| Formula | Space group | Case | Theory | Remark | Result | measured |
|---|---|---|---|---|---|---|
| tetragonal titanium cobalt boride Ti3Co5B2 | P4/mbm | neutral C interstitial, 40-atom cell | HISS | - | D(E) averaged from about 0.4 eV below to about 0.4 eV above EF 0.232 states/eV per atom | - |
| tetragonal Rb-Mg-Bi compound RbMg4Bi3 | P4/mmm | - | r2SCAN meta-GGA | - | cell parameter a 4.809 Å; unit-cell parameter c 11.38 Å | - |
| Sc6Al2O | Fm-3m | N substituting for O, 1 in 4 | GGA-PBEsol | - | D(E) averaged from about 0.4 eV below to about 0.4 eV above EF 0.908 states/eV per atom | - |
| monoclinic GaAl5P5As | Pm | Si atom occupying a P lattice site (site 1 of 5), 1 in 10 | SOGGA11 | - | energy of substitution 2.48 eV | - |
| monoclinic potassium lead tin selenide K2PbSn2Se4(010) surface | C2/m | 8.3 Å film | MS1 | doubtful: it includes the strain energy of another functional's geometry | specific surface energy 0.19 J/m² | - |
| CuNb2Sb3 | P-4m2 | - | PET-OMAD-S (machine-learned potential) | - | volume per atom 19.3 Å³ per atom | - |
| KTaO3 | Pm-3m | Ag substituting for Ta, 25% Ag | r2SCAN meta-GGA | doubtful: the moment doesn't fit the electron count, so bands are partly filled on this k-mesh | calculated widest band gap in the vicinity of the Fermi level 2.424 eV; calculated energy separation between the highest filled and lowest empty states 0.000 eV | KTaO3 (Pm-3m): band gap 3.5 eV (n-type) |
| cubic V-Pd compound VPd3 | Pm-3m | - | PBEsol+DMFT | - | maximum long-time d-shell magnetic moment in the paramagnetic phase 1.693 μB; largest instantaneous d-shell moment m_inst 2.425 μB; mass enhancement m*/m 2.528 | - |
| monoclinic hafnium tantalum germanide Hf2Ta3Ge4 | P21/c | Sb atom occupying a Ge lattice site (next to 1 Ge, 4 Hf and 4 Ta), 1 in 16 | HSE12 | - | D(E) averaged from about 0.4 eV below to about 0.4 eV above EF 0.299 states/eV per atom | - |
| orthorhombic titanium cobalt nickel germanide Ti2CoNiGe2 | Pmc21 | - | PET-OMat-S (machine-learned potential) | - | Hill shear modulus 73.61 GPa; E_Hill 190.7 GPa; highest Γ-point phonon frequency of the simulation cell 304.3 cm^-1; ν (Hill average) 0.296; isotropic aggregate VP 5.967 km s⁻¹; shear sound speed (polycrystalline) 3.215 km s⁻¹ | - |
| tetragonal strontium copper oxide SrCu2O2 | I41/amd | Zn atom occupying a Cu lattice site, 1 in 12 | GGA-PBEsol | - | energy of substitution 0.59 eV | - |
| monoclinic Ga3Al2P4Sb | Cm | Sn atom occupying an Al lattice site (next to 4 P), 1 in 6 | HSE06 hybrid DFT | - | calculated widest band gap in the vicinity of the Fermi level 1.313 eV; calculated energy separation between the highest filled and lowest empty states 0.000 eV | - |
| monoclinic Mg2Cd3S3Te2 | Cm | Sb atom occupying a S lattice site (site 2 of 3), 1 in 9 | HSE06 hybrid DFT | - | calculated widest band gap in the vicinity of the Fermi level 1.321 eV; calculated energy separation between the highest filled and lowest empty states 0.000 eV | - |
| PuReB2 | Pnma | neutral B vacancy, 32-atom cell, from the pure elements | SevenNet-0 (machine-learned potential) | - | E_f 1.44 eV | - |
| monoclinic calcium manganese chloride CaMnCl4 | P2/m | - | PBEsol+SOC | - | max. atomic spin moment ms 4.442 μB; maximum absolute local orbital moment 0.002 μB | - |
| 3R-GaSe | - | Ta atom occupying a Ga lattice site (site 2 of 2), 1 in 14 | DFT-LDA | doubtful: it includes the strain energy of another functional's geometry | energy of substitution 2.96 eV | - |
| Sc3In2AlN6 | Pm | neutral N vacancy (site 2 of 6), 48-atom cell, from the pure elements | vdW-DF3-opt1 | doubtful: it includes the strain energy of another functional's geometry | E_f 3.13 eV | - |
| orthorhombic strontium tantalum nitride Sr3TaN3 | Cmcm | - | LAK | doubtful | harmonic average of the effective mass of holes over crystal directions 1.249 m_0 | - |
| cubic barium strontium manganese oxide Ba2SrMnO6 | Fm-3m | - | GGA-PBEsol | - | D(E) averaged from about 0.4 eV below to about 0.4 eV above EF 0.668 states/eV per atom; spin polarization near the Fermi level 55.17 %; max. atomic spin moment ms 1.135 μB | - |
| trigonal scandium carbide Sc2C(10-10) surface | P-3m1 | 5.7 Å film | r2SCAN meta-GGA | - | work function 2.79 eV | - |
| orthorhombic PbN3Br(010) surface | Pnma | 8.4 Å film | PET-MAD-S 1.6 (machine-learned potential) | - | specific surface energy 0.17 J/m² | - |
| 1T-TiSe2 | - | Ca atom occupying a Ti lattice site, 1 in 9 | r²SCAN+rVV10 | - | cell parameter a 3.612 Å; unit-cell parameter c 5.983 Å; mean dopant–neighbour distance over the 6 closest atoms 2.779 Å; change in cell volume per atom 2.277 % | - |
| Ti4SnBiN2 | P-6m2 | - | GGA-PBEsol | - | D(E) averaged from about 0.4 eV below to about 0.4 eV above EF 0.591 states/eV per atom | - |
| HfTi2SiO8 | Cmm2 | - | HISS+SOC | - | calculated minimum vertical band gap 4.193 eV; harmonic average of the effective mass of holes over crystal directions 1.987 m_0 | - |
| tetragonal lanthanum yttrium rhodium antimonide La2YRh4Sb3 | P-4m2 | neutral interstitial Rh, 30-atom cell | HSE03 | - | D(E) averaged from about 0.4 eV below to about 0.4 eV above EF 0.559 states/eV per atom | - |
| chalcostibite CuSbS2 | - | Pd atom occupying a Cu lattice site, 1 in 8 | GGA-PBEsol | - | energy of substitution 0.73 eV | - |
| orthorhombic Ti-Pd compound Ti5Pd | Cmmm | vanadium atom occupying a Ti lattice site (site 2 of 3), 1 in 20 | SevenNet-0 (machine-learned potential) | - | energy of substitution 0.34 eV | - |
| rhombohedral potassium rhodium telluride KRhTe2(11-20) surface | R3m | 4.1 Å film | r2SCAN meta-GGA | doubtful | work function 3.65 eV | - |
| RuCuAl4 | - | (100) film, about 12 Å thick, with In for the outermost Al | GGA-PBEsol | - | work function 4.10 eV | - |
| orthorhombic La-Ir-Sn compound La2IrSn8 | Cmmm | - | BEEF-vdW | - | D(E) averaged from about 0.4 eV below to about 0.4 eV above EF 0.457 states/eV per atom | - |
| YSc3Cu4 | P4/mmm | - | r²SCAN+SOC | - | D(E) averaged from about 0.4 eV below to about 0.4 eV above EF 0.691 states/eV per atom | - |
| tetragonal lithium uranium nitride LiUN2(001) surface | I41/amd | 8.3 Å film | HSE06 hybrid DFT | - | max. atomic spin moment ms 0.887 μB | - |